First-principles data

- monoclinic (P21/c) Hf0.5Zr0.5O2 with Mg on 6.25% of the cation sites and compensating vacancies on 3.12% of the O sites, clamped to the polar phase's (111) plane at +2% biaxial strain, in its own lowest orientation, one quasi-random Hf15Zr15Mg2O62 cell: LDA (remark: not checked against measurements) pseudocubic short-axis length 4.913 Å, bpc (apc ≤ bpc ≤ cpc) 5.072 Å, longest cell edge in the pseudocubic setting 5.255 Å
- gaseous MgMe(NH2), name: amido(methyl)magnesium: ωB97M-V//ωB97X-D3(BJ) N 2p character of the vertically ionized orbital 98 %, RMS radius of the orbital vacated by vertical ionization 1.1 Å
- Ir(111) with 3.9×10¹⁴ cm⁻² Cl adsorbed on the terrace, etch step *IrCl3 + *Cl → IrCl4(g) (the Ir is an adatom, and takes Cl from the terrace), surface unit cell of 1.02 nm²: r2SCAN+rVV10 transition-state Bader charge of the reacting Cl atom -0.36 e
- 4H-carborundum, complex formed by an interstitial N atom and F replacing C, 4H polytype, charge +1, spin 1/2, on the hexagonal site of C, about Cs symmetry, nucleus: Si with 4 C at 1.88 to 1.90 Å, 3.02 Å from the atom with the most spin, mean of 2 alike: r2SCAN on HSE06 geometries (remark: a lower, rearranged state exists) Voronoi spin population of the atom 0.000 electrons
- transformation of Si(NH2)(OSiH3)2(NHSiH3) plus H3PO4 into SiH3(NH2) plus Si(NH2)(OSiH3)2(OP(O)(OH)2) under aqueous conditions, 1 M undissociated species in pure water, implicit solvent only: PBE0-D3(BJ)/SMD//B3LYP-D4 (remark: checked against only a few measurements) reaction Gibbs energy ΔrG at 25 °C -40.6 kJ mol⁻¹
- one W atom on suspended single-layer 1H-MoSe2 with a vacancy cluster of one Mo plus its six nearest-neighbour Se atoms: HSE06+rVV10 on r2SCAN+rVV10 geometries (remark: the same calculation in r2SCAN+rVV10 missed its lab check; the empty opening is metastable) binding strength at the deepest site, measured from the isolated atom (positive if bound) 8.58 eV, transition-state energy relative to the isolated atom, for passage through the sheet -7.11 eV, ΔE_min (ref. adatom on pristine sheet) -7.02 eV, transition-state energy for passing through the sheet, relative to an adatom on the pristine sheet -5.55 eV
- Br-doped 2H-MoSe2 (P63/mmc) with 1.56% of Se sites substituted (5.0×10²⁰ cm⁻³), bulk layered compound, periodic impurities in the neutral charge state, lattice vectors from r2SCAN+rVV10 before doping, SOC off: TASK on r2SCAN+rVV10 geometries (remark: not checked against measurements; its carriers are neither clearly free nor bound) energy of the conduction valley at 0.25 of the way from K to H relative to the band edge (undoped host) 0.033 eV, depth of the valence valley at K below the valence band edge (undoped host) 0.330 eV, change on doping in the depth of the valence valley at K below the valence band edge -0.010 eV
- MoOI4* on Si-terminated Mo5Si3(110): detailed balance with unit sticking on RPBE//rev-vdW-DF2 (remark: the same calculation in rev-vdW-DF2 missed its lab check on binding energies; some starts fell apart, so it may be short-lived) log10 of the desorption rate constant in s⁻¹ at 200 °C -5.1, log10 of the desorption rate constant in s⁻¹ at 300 °C -0.9, log10 of the desorption rate constant in s⁻¹ at 400 °C 2.0
- gaseous Ti(NHMe)(OMe)3, name: trimethoxo(methylamido)titanium: ωB97M-V//ωB97X-D3(BJ) (remark: not checked against measurements) ionization energy without geometry relaxation 8.48 eV, adiabatic ionisation potential (AIP) 7.48 eV, EA_adiab 0.47 eV, first VDE of the corresponding monoanion 1.21 eV
- elemental ruthenium (P63/mmc, no. 194), freestanding 2.99 nm thick membrane with (0001) surface orientation, made, 14 atomic layers thick, top surface covered by an ordered nitrogen overlayer at 7.9 atoms nm⁻²: r²SCAN optimized spacing between layers 1 and 2, counted from the top surface 2.130 Å, optimized spacing between layers 2 and 3, counted from the top surface 2.160 Å, optimized spacing between layers 3 and 4, counted from the top surface 2.128 Å
- intrinsic stacking fault on (1 1 1) with displacement vector 1/6[1 1 -2] in fcc Cu: RPBE (remark: not checked against measurements) stacking fault energy 0.039 J/m²
- reaction Pt(MeCp)(CH3)3* → Pt(MeCp)(CH3)2* + CH3* on Si-terminated PtSi(011) (axes b < a < c): rev-vdW-DF2 (remark: this method missed its lab check) Ea from the adsorbed reactant 0.60 eV, ETS − E(gas-phase reactant) -0.42 eV
- HexSH adsorbed on hydroxylated α-Al2O3(0001), with 15.3 bridging OH per nm², molecular adsorption, coverage 0.73 nm⁻²: r2SCAN+rVV10 Q_Bader(adsorbate), net 0.01 e, vacuum level shift upon adsorption 0.12 eV
- an extra Ru atom in amorphous La2Si2O7, charge +2, mean over cells: r²SCAN (remark: not checked against measurements; a learned potential made the glass) ΔE‡ for 10 Å migration from the lowest-energy site 2.81 eV
- elementary step HfNCl3* → HfNCl2* + Cl* at the Hf/N-terminated (100) surface of HfN: harmonic transition-state theory on optB88-vdW//rev-vdW-DF2 (remark: the same calculation in rev-vdW-DF2 missed its lab check on barriers; the program warned about an electronic state) log10 of the forward rate coefficient in s⁻¹ at 200 °C 6.3, log10 of the forward rate coefficient in s⁻¹ at 300 °C 7.4, log10 of the forward rate coefficient in s⁻¹ at 400 °C 8.2, log10 of the site-normalized backward rate constant in s⁻¹ at unit coverages, 300 °C 10.0
- gas-phase ion-pair formation e⁻ + ScCl2(OEt) → ScCl2⁻ + OEt⁺ (rearranged) + e⁻: ωB97M-V//ωB97X-D3(BJ) (remark: not checked against measurements; unsure, as CCSD(T) disagrees) thermodynamic energy threshold E_thr at 0 K 9.67 eV
- SnF4(001), reaction Sn* + 4 F* + Sn(acac)2(g) → Sn vacancy + SnF3(acac)(g) + SnF(acac)(g) at a top Sn atom (originally bonded to 6 F), surface unit cell of 1.65 nm²: RPBE//r2SCAN+rVV10 (remark: r2SCAN+rVV10 missed its lab check on which materials etch) overall reaction energy per atom removed 0.76 eV
- pristine W(110), reaction [C2H5O]* + MoOCl4 → Cl* + [C2H5O]MoOCl3 at a full inhibitor layer of ethanol (bound by EtOH → C2H5O* + ½ H2; 6.7 per nm²), A = 1.48 nm², P = 10 Pa: transition-state theory on optB88-vdW//r2SCAN+rVV10 (remark: not checked against measurements; each molecule is taken to wait as the bound ion; other bonds change too; with estimated vibrations) Arrhenius activation energy for product desorption into the gas phase at 400 °C 1.38 eV, log10 of the rate coefficient for desorption of the gaseous product in s⁻¹ at 400 °C 9.0
- TiN(111) with 1 ML O on the next N sites, H on 1/3 of the O, and adsorbed HCl, molecular adsorption, coverage 1.08 nm⁻²: RPA@PBEsol//r2SCAN+rVV10 (remark: not checked against measurements; an idealized termination) Ead (negative values indicate attraction to the surface) -0.34 eV
- non-crystalline In–Ga–Zn oxide with [In]:[Ga]:[Zn] = 4:2:3, In atom (neighbours O at 2.06, 2.12, 2.14, 2.14 and 2.17 Å; nearest metal Ga at 2.87 Å; 2.61 Å from the defect) at interstitial H (charge +1; as a hydroxyl; nearest metals Zn at 2.5 Å, In at 2.6 Å, In at 2.9 Å, In at 3.1 Å and Ga at 3.2 Å): r2SCAN ΔSCF (remark: not checked against measurements; a learned potential made the glass; without the cell's charged background, about 0.2 eV higher per unit of positive charge) In 3d core-level shift (CLS) from the mean In binding energy in the pristine film 0.39 eV
- simulation model 2 of a non-crystalline SiO2 layer over non-crystalline InGaZnO4, mean line of the regular O atoms inside the amorphous InGaZnO4 in a stack: HSE06 ΔSCF (remark: one small model of the interface) O 1s binding energy relative to the valence band maximum of amorphous InGaZnO4, calibrated to one measured peak 527.93 eV
- polar orthorhombic (Pca21) ZrO2 with Ca on 6.25% of the cation sites and W on 6.25% of the cation sites, zero stress, single Zr28Ca2W2O64 SQS, single domain, axis 1 ∥ long axis, axis 3 ∥ P (fluorite reference): r²SCAN (remark: not checked against measurements) second-order elastic constant C44 79 GPa, second-order elastic constant C55 71 GPa, second-order elastic constant C66 108 GPa
- gas-phase dissociation SnMe3(OiPr)⁺ → SnMe2(OiPr)⁺ + CH3: ωB97M-V//ωB97X-D3(BJ) (remark: not checked against measurements) fragmentation energy at 0 K 0.96 eV
- elementary step HCHO* → CH2* + O* at the Al/Rh-terminated (110) surface of RhAl: rev-vdW-DF2 C–O distance in the transition state, breaking bond 2.06 Å, ν_imag of the transition state (magnitude, slab frozen) 296 cm-1, Q_ads^TS (Bader, net) -1.44 e, E_ZPE(TS) − E_ZPE(IS) -0.08 eV
- polar orthorhombic (Pca21) Hf0.5Zr0.5O2 with La on 3.12% of the cation sites, Al on 3.12% of the cation sites and compensating vacancies on 1.56% of the O sites, stress-free, one quasi-random Hf15Zr15LaAlO63 cell, uniform polarization reversal with oxygen crossing the cation planes, through Pbcm: HSE06 on r2SCAN+rVV10 geometries (remark: not checked against measurements) ferroelectric switching energy barrier 165.7 meV per formula unit
- (101) face of alpha-cristobalite SiO2 carrying 4.9 hydroxyls per square nanometre as single silanols, Sn atom (in C6H17N3Sn; bonded to 3 N, and to O of the surface) of the adsorbed product of the step O-Sn(NMe2)3* + H → O-Sn(NMe2)2(NMeCH2)* + H2 (earlier: Sn(NMe2)4 binds at O-H and loses NMe2 as HNMe2), surface concentration Γ = 0.61 nm⁻²: r2SCAN ΔSCF on r2SCAN+rVV10 geometries (remark: its lab check passed, but had no case like this; its calibration, in a metal, may not carry over; the product may have lower forms; less sure, as electrons probably drifted into a level that the hole pulls down) binding energy Eb of the tin 3d5/2 level with respect to the vacuum level of the surface without adsorbates (calibrated to one measured line) 492.66 eV
- the fcc Cu(111) / fcc Ir(111) junction, the lowest in energy of 3 small samples, listed from the bottom up, matched at 13:12 surface cells, strained by up to 1.7%, each crystal's close-packed rows turned from the last one's by 16°, with about 50% of the atoms exchanged at random between the two interfacial planes: r²SCAN (remark: this method missed its lab check; the mixing is imposed, and needn't be stable) W_adh for Cu (bottom)/Ir (top), incl. unmixing energy 3.12 J/m^2
- an isolated pair of neutral As and Sb atoms, lowest electronic state found, spin-unrestricted: scalar-relativistic r2SCAN Nα − Nβ at R = 1.4 Å 0.00, Nα − Nβ at R = 1.5 Å 0.00, Nα − Nβ at R = 1.6 Å 0.00, Nα − Nβ at R = 1.8 Å 0.00, Nα − Nβ at R = 2 Å 0.00, Nα − Nβ at R = 2.2 Å 0.00
- the gas-phase dissociative electron attachment e⁻ + MoMeF → MoF + CH3⁻: PBE0-D3(BJ)//ωB97X-D3(BJ) (remark: not checked against measurements) thermodynamic energy threshold E_thr at 0 K 2.48 eV
- Sn(NMe2)4 adsorbed on a free sheet of graphene, coverage 0.77 per nm², intact: r2SCAN+rVV10 slab deformation energy 0.00 eV, distortion energy of the adsorbate, E_dist,ads 0.13 eV, interaction term of the adsorption energy, with adsorbate and surface in their deformed geometries -0.82 eV, nonlocal dispersion component of E_ads -0.56 eV
- monoclinic ZrO2 (P21/c), K on Zr's site: DD-RSH-CAM minimum K–O interatomic distance in charge state +1 2.34 Å, potassium displacement from the lattice site in the +1 charge state 0.89 Å, minimum K–O interatomic distance in charge state 0 2.31 Å, potassium displacement from the lattice site in the 0 charge state 0.24 Å, minimum K–O interatomic distance in charge state -1 2.33 Å, potassium displacement from the lattice site in the -1 charge state 0.20 Å
- one V atom on free-standing monolayer 1H-MoS2 with a 21.8° tilt boundary of pentagons and heptagons, with S-S bonds: r2SCAN+rVV10 (remark: not checked against measurements; leaving the opening costs more) ΔE‡ for passage through the sheet from the most stable site 2.06 eV